Computed values

Formula & Space group & System & Functional & Result & lab value \\
\hline
Co2V2O7 & Fdd2, #43 & transition: either & HSE06 fit to orders & θCW (HSE06, fit to magnetic configurations) 23 K & - \\
La2FeGa6 & Fm-3m, #225 & - & DFT-PBEsol & V/N 19.1 Å³/atom & - \\
Ca5CAs2 & Cmcm, #63 & - & DFT (r2SCAN) & calculated VBM–CBM gap 0.00 eV & - \\
PNSe & Pca2_1, #29 & no spin & r²SCAN+rVV10 & heat of formation -0.07 eV per atom & - \\
Fe7Co8Sn & Pm-3m, #221 & - & DFT (r2SCAN) & largest atomic magnetic moment 3.14 μ_B; net magnetization 2.14 T; magnitude of the spin polarization at the Fermi level 9 %; energy change from FM to the most stable non-FM ordering 310 meV per magnetic atom & - \\
CeTiGe2 & Pbcm & - & DFT (r2SCAN) & magnetization M 0.00 μ_B/atom & - \\
NaMo2O4 & C2/c, #15 & - & r²SCAN+U & D_calc 5.02 g/cc; energy relative to the most stable decomposition products 44 meV/atom & - \\
Mo2Be6C5 & R-3m & - & DFT (r2SCAN) & V/N 7.8 Å³/atom & - \\
Al2NbO5 & P21/c & - & DFT (r2SCAN) & D_calc 4.87 g/cc; energy relative to the most stable decomposition products 38 meV/atom; cohesive energy per atom 6.55 eV per atom & - \\
SrO & Pa-3, #205 & - & DFT (r2SCAN) & ε_elec from r2SCAN 3.42 & SrO (rock-salt, Fm-3m): electronic permittivity 3.2 \\
FeRe2O15H12 & P-1, #2 & - & a learned potential, on a structure that the potential relaxed and DFT didn't & MLIP-relaxed volume (no DFT relaxation) 11.31 Å³/atom; energy of formation ΔEf from a machine-learned interatomic potential at the geometry optimized with that potential rather than DFT -1.259 eV per atom; MLIP energy above competing phases (MLIP-relaxed structure, no DFT relaxation) 20 meV/atom & - \\
CaF2 & P4/mmm, #123 & - & DFT (r2SCAN) & heat of formation -4.00 eV per atom & CaF2 (Fm-3m): formation enthalpy -1219.6 kJ/mol \\
IrP2O5 & P-1, #2 & - & DFT (r2SCAN) & calculated lowest direct bandgap 1.63 eV & - \\
ScHfTi2CoPd11 & Amm2, #38 & - & DFT (r2SCAN) & shear modulus G 77 GPa; modulus of elasticity 203 GPa & - \\
Y4CoSi2 & P-3 & - & DFT (r2SCAN) & V/N 23.2 Å³/atom & - \\
TiRu3B2 & Pmmn, #59 & - & DFT (r2SCAN) & magnetization M 0.00 μ_B/atom & - \\
VRuAs & Pnma & - & DFT (r2SCAN) & V/N 14.6 Å³/atom & - \\
Y2Mn3Ni(0001) surface & R-3m, #166 & - & DFT (r2SCAN) & surface formation energy 1.37 J/m^2 & - \\
PtO & P4_2/mmc, #131 & - & DFT (r2SCAN) & B0 211 GPa & - \\
CrVF7 & P2_1/c, #14 & - & r²SCAN+U+rVV10 & magnetization M 0.00 μ_B/atom & - \\
KNa2Sc2TiSe6 & P31m, #157 & - & DFT (r2SCAN) & D_calc 4.12 g/cc; energy relative to the most stable decomposition products 10 meV/atom; cohesive energy per atom 4.28 eV per atom & - \\
SbSe3 & P2_1, #4 & - & r²SCAN+rVV10 & heat of formation -0.12 eV per atom & - \\
ZnAuF3 & Pbca & - & DFT (r2SCAN) & heat of formation -1.82 eV per atom & - \\
Cs9TaAs8I6 & P4 & (102) surface & r²SCAN+rVV10 & surface formation energy 0.17 J/m^2 & - \\